DFT results

Al2SbAs [P-4m2], Ge_Al center, atomically ordered alloy / HSE06 (remark: spin-orbit coupling matters here, and is left out; this method missed its lab check) / (+/0) defect level above the top of the valence band 1.30 eV / (+/0) defect level below the bottom of the conduction band 0.05 eV
sapphire (Al2O3), Ag_Al center, total magnetization (μB): 1 for q = -1, 0 for q = -2 / r2SCAN (remark: from an extrapolated curve; such barriers missed their lab check, and real ones can be far lower) / classical activation energy for hole capture at charge -2, from the CC diagram 0.74 eV
near-interface Ga dangling bond backed by three As, HfO2 on GaAs(110), 1.0 Å into the GaAs from interface 1, the upper (110) face of GaAs against HfO2, total charge 0, reaction: Ga• + H2O → Ga-OH + H / HSE06 + transition-state theory with a kT/h prefactor (remark: one path at one site in one model; the released atom ends up bonded, not free; may include a change elsewhere in the stack; not checked against measurements) / log10 kr (s⁻¹, ZPE-corrected, T = 125 °C) -2.1 / log10 kr (s⁻¹, ZPE-corrected, T = 400 °C) 4.3
amorphous oxide with a metal composition of In:Ga:Zn = 1:3:2, O atom (bonded to 2 Ga and 1 Zn; to 2 Ga and 2 Zn without the defect; 2.15 Å from the defect) at an O vacancy holding one H (charge +1; as H on metal; the missing O was bonded to 2 Ga and 2 Zn; nearest metals Zn at 1.7 Å, Ga at 1.9 Å, Ga at 2.3 Å, Zn at 2.4 Å and Ga at 3.4 Å) / HSE06 on r2SCAN geometries (remark: such values missed their lab check; a learned potential made the glass) / ¹⁷O C_Q 5.85 MHz
amorphous Ga-Zn-O with Ga:Zn = 1:5, Zn atom (neighbours O at 1.92, 1.99 and 2.03 Å; H at 1.71 Å; nearest metal Zn at 2.93 Å; 1.71 Å from the defect) at an O vacancy holding one H (charge 0; as H on metal; the missing O was bonded to 5 Zn; nearest metals Zn at 2.0 Å, Zn at 2.2 Å, Zn at 2.2 Å, Zn at 2.4 Å and Zn at 2.5 Å) / LAK on r2SCAN geometries (remark: not checked against measurements; a learned potential made the glass; it may ionize in a larger cell; the isotropic part lacks core polarization; this form is never the stable one in HSE06) / Fermi contact term a_iso for ⁶⁷Zn 14.5 MHz / smallest-magnitude principal component of the zinc-67 hyperfine interaction 13.1 MHz / intermediate-magnitude principal component of the zinc-67 hyperfine interaction 13.2 MHz / principal ⁶⁷Zn hyperfine coupling constant of largest magnitude 17.1 MHz
ZnTe:P (F-43m, [P] = 1.1×10²¹ cm⁻³, 6.25% of the Te sublattice), ordered doping with neutral centers, lattice parameters constrained to undoped r2SCAN+rVV10 values, excluding spin-orbit coupling / r2SCAN (remark: the same calculation in HSE06 missed its lab check) / shift of the absorption onset to higher energy on adding as many holes to the rigid bands of the undoped host 0.454 eV / optical effective mass m*_opt (undoped host, rigid bands, same hole concentration) 0.543 m_e / unscreened plasma frequency ħω_p (rigid-band model of the undoped host, same hole density) 1.68 eV
dissociation step *Zn(C2H5)2 → *Zn(C2H5) + *C2H5 on Zn/Rh(111) with 15.9 Zn atoms per nm² already on the surface, surface cell area 1.01 nm² / r2SCAN+rVV10//rev-vdW-DF2 (remark: the same calculation in rev-vdW-DF2 missed its lab check on clean surfaces' barriers; the slab's lower magnetic state isn't used) / activation energy from the adsorbed reactant 0.10 eV / apparent activation barrier, referenced to the gas-phase reactant -0.62 eV
aluminum (100) surface, bare before adsorption, with 12.6 × 10¹⁴ S atoms/cm² adsorbed, removal of one surface atom as Al(g), 1.27 nm² surface cell / r2SCAN+rVV10 (remark: not checked against measurements; a rebuilt layer, which a real surface needn't reach; an upper bound) / energy cost of removal at the easiest site found, with any ligands abstracted from the surface 3.94 eV